Calculated properties

According to r2SCAN meta-GGA, CoNiPd₂ (space group No. 187) has an elastic modulus C33 of 318.9 GPa, an elastic modulus C44 of 53.95 GPa, a max. atomic spin moment ms of 2.135 μ_B, a ν_VRH of 0.343, a longitudinal wave velocity of the polycrystalline aggregate of 5.128 km s⁻¹ and a vt (polycrystal) of 2.507 km s⁻¹.
According to r2SCAN meta-GGA, Pt₅PbGe (space group No. 123) has an elastic modulus C33 of 260.1 GPa, an elastic modulus C44 of 55.61 GPa, a ν_VRH of 0.360, a longitudinal wave velocity of the polycrystalline aggregate of 3.938 km s⁻¹, a vt (polycrystal) of 1.840 km s⁻¹ and a Debye characteristic temperature from elastic data of 240.4 K.
At the r2SCAN meta-GGA level, wurtzite GaSb shows an elastic modulus C33 of 123.1 GPa, an elastic modulus C44 of 27.84 GPa, a ν_VRH of 0.244, a Vickers hardness (empirical model) of 5.005 GPa, a longitudinal wave velocity of the polycrystalline aggregate of 4.214 km s⁻¹ and a vt (polycrystal) of 2.451 km s⁻¹. In experiments on GaSb (F-43m), the microindentation hardness is 469 kgf/mm², the longitudinal speed of sound is 4.26 km/s (298 K) and the transverse speed of sound is 2.52 km/s. In experiments on GaSb (sphalerite, F-43m), the Poisson's ratio is 0.3.
According to r2SCAN meta-GGA, BaTiH₄ (space group No. 166) has an elastic modulus C33 of 148.2 GPa, an elastic modulus C44 of 44.96 GPa, a ν_VRH of 0.288, a longitudinal wave velocity of the polycrystalline aggregate of 4.689 km s⁻¹, a vt (polycrystal) of 2.559 km s⁻¹ and a Debye characteristic temperature from elastic data of 373.6 K.
According to GGA-PBEsol, CoGaAl (space group No. 131) has an elastic modulus C33 of 335.7 GPa, an elastic modulus C44 of 65.57 GPa, a ν_VRH of 0.262, a longitudinal wave velocity of the polycrystalline aggregate of 6.378 km s⁻¹, a vt (polycrystal) of 3.623 km s⁻¹ and a Debye characteristic temperature from elastic data of 490.1 K.
According to r2SCAN meta-GGA, Hf₃ZrO₂Te₂ (space group No. 156) has an elastic modulus C33 of 249.2 GPa, an elastic modulus C44 of 39.07 GPa, a ν_VRH of 0.360, a longitudinal wave velocity of the polycrystalline aggregate of 4.080 km s⁻¹, a vt (polycrystal) of 1.909 km s⁻¹ and a Debye characteristic temperature from elastic data of 245.7 K.
According to r2SCAN meta-GGA, Pd₂NiSn (space group No. 123) has an elastic modulus C33 of 250.3 GPa, an elastic modulus C44 of 78.46 GPa, a ν_VRH of 0.325, a longitudinal wave velocity of the polycrystalline aggregate of 4.950 km s⁻¹, a vt (polycrystal) of 2.523 km s⁻¹ and a Debye characteristic temperature from elastic data of 341.3 K.
At the r2SCAN meta-GGA level, SrCoSn₂Ge (space group No. 107) shows an elastic modulus C33 of 120.2 GPa, an elastic modulus C44 of 28.21 GPa, a ν_VRH of 0.302, a longitudinal wave velocity of the polycrystalline aggregate of 4.103 km s⁻¹, a vt (polycrystal) of 2.185 km s⁻¹ and a Debye characteristic temperature from elastic data of 257.9 K.
At the r2SCAN meta-GGA level, HfGeO₄ (space group No. 141) shows an elastic modulus C33 of 466.7 GPa, an elastic modulus C44 of 95.82 GPa, a ν_VRH of 0.312, a longitudinal wave velocity of the polycrystalline aggregate of 6.817 km s⁻¹, a vt (polycrystal) of 3.566 km s⁻¹ and a Debye characteristic temperature from elastic data of 524.5 K.
According to GGA-PBEsol, Ta4Ir (space group I4/m) has an elastic modulus C33 of 344.7 GPa, an elastic modulus C44 of 89.56 GPa, a ν_VRH of 0.337, a longitudinal wave velocity of the polycrystalline aggregate of 4.478 km s⁻¹, a vt (polycrystal) of 2.221 km s⁻¹ and a Debye characteristic temperature from elastic data of 289.7 K.
At the r2SCAN meta-GGA level, HgMg5Se4Te2 (space group P3m1) shows an elastic modulus C33 of 73.07 GPa, an elastic modulus C44 of 13.27 GPa, a ν_VRH of 0.348, a longitudinal wave velocity of the polycrystalline aggregate of 3.920 km s⁻¹, a vt (polycrystal) of 1.891 km s⁻¹ and a Debye characteristic temperature from elastic data of 205.8 K.
According to r2SCAN meta-GGA, VMn₄Mo₅ (space group No. 123) (remark: doubtful: a missing or small moment may come from starting with too little spin, or none) has an elastic modulus C33 of 407.4 GPa and an elastic modulus C44 of 93.42 GPa.
According to r2SCAN meta-GGA, Sr₂Ni₃ZnGe₄ (space group No. 115) (on the lattice of Sr2Pt3ZnGe4) has an elastic modulus C33 of 81.41 GPa, an elastic modulus C44 of 40.39 GPa, a ν_VRH of 0.239, a longitudinal wave velocity of the polycrystalline aggregate of 3.971 km s⁻¹, a vt (polycrystal) of 2.325 km s⁻¹ and a Debye characteristic temperature from elastic data of 284.0 K.
According to GGA-PBEsol, Lu₅Ru₄In (space group No. 123) (on the lattice of Sc5Ru4In) has an elastic modulus C33 of 223.8 GPa, an elastic modulus C44 of 77.37 GPa, a ν_VRH of 0.333, a longitudinal wave velocity of the polycrystalline aggregate of 4.485 km s⁻¹, a vt (polycrystal) of 2.247 km s⁻¹ and a Debye characteristic temperature from elastic data of 291.4 K.
According to GGA-PBEsol, Ir₇Ni₂ (space group No. 162) has an elastic modulus C33 of 655.8 GPa, an elastic modulus C44 of 166.6 GPa, a ν_VRH of 0.270, a longitudinal wave velocity of the polycrystalline aggregate of 5.471 km s⁻¹, a vt (polycrystal) of 3.073 km s⁻¹ and a Debye characteristic temperature from elastic data of 428.9 K.
According to HSE06 hybrid DFT, Sc2AuIn (space group P4/mmm) has an elastic modulus C33 of 99.10 GPa and an elastic modulus C44 of 59.10 GPa.
At the GGA-PBEsol level, Rh2CoGe (space group I4/mmm) shows an elastic modulus C33 of 314.6 GPa, an elastic modulus C44 of 120.2 GPa, a ν_VRH of 0.336, a longitudinal wave velocity of the polycrystalline aggregate of 5.678 km s⁻¹, a vt (polycrystal) of 2.823 km s⁻¹ and a Debye characteristic temperature from elastic data of 402.9 K.
At the r2SCAN meta-GGA level, Y₃FeInS₇ (space group No. 173) shows an elastic modulus C33 of 132.9 GPa, an elastic modulus C44 of 32.30 GPa, a ν_VRH of 0.279, a longitudinal wave velocity of the polycrystalline aggregate of 5.115 km s⁻¹, a vt (polycrystal) of 2.833 km s⁻¹ and a Debye characteristic temperature from elastic data of 341.2 K.
At the r2SCAN meta-GGA level, ZrNbInC (space group No. 164) shows an elastic modulus C33 of 257.1 GPa, an elastic modulus C44 of 95.82 GPa, a ν_VRH of 0.225, a longitudinal wave velocity of the polycrystalline aggregate of 6.035 km s⁻¹, a vt (polycrystal) of 3.593 km s⁻¹ and a Debye characteristic temperature from elastic data of 460.1 K.
At the GGA-PBEsol level, CrMo3C2N2 (space group P3m1) shows an elastic modulus C33 of 842.5 GPa, an elastic modulus C44 of 273.0 GPa, a ν_VRH of 0.222, a longitudinal wave velocity of the polycrystalline aggregate of 9.119 km s⁻¹, a vt (polycrystal) of 5.454 km s⁻¹ and a Debye characteristic temperature from elastic data of 848.4 K.
At the HISS level, W4Ag (space group I4/m) shows an elastic modulus C33 of 440.0 GPa, an elastic modulus C44 of 115.8 GPa, a ν_VRH of 0.349, a longitudinal wave velocity of the polycrystalline aggregate of 4.837 km s⁻¹, a vt (polycrystal) of 2.326 km s⁻¹ and a Debye characteristic temperature from elastic data of 309.0 K.
At the GGA-PBEsol level, Na₂TiF₆ (space group No. 162) (on the lattice of Ag2TiF6) shows an elastic modulus C33 of 55.35 GPa, an elastic modulus C44 of 16.08 GPa, a ν_VRH of 0.228, a longitudinal wave velocity of the polycrystalline aggregate of 4.079 km s⁻¹, a vt (polycrystal) of 2.422 km s⁻¹ and a Debye characteristic temperature from elastic data of 329.4 K.
According to GGA-PBEsol, CsRb₂ReO₄ (space group No. 121) has an elastic modulus C33 of 30.07 GPa, an elastic modulus C44 of 9.25 GPa, a ν_VRH of 0.322, a longitudinal wave velocity of the polycrystalline aggregate of 2.971 km s⁻¹, a vt (polycrystal) of 1.522 km s⁻¹ and a Debye characteristic temperature from elastic data of 182.7 K.
At the GGA-PBEsol level, LiHF₂ (space group No. 166) shows an elastic modulus C33 of 207.9 GPa, an elastic modulus C44 of 7.90 GPa and a ν_VRH of 0.325.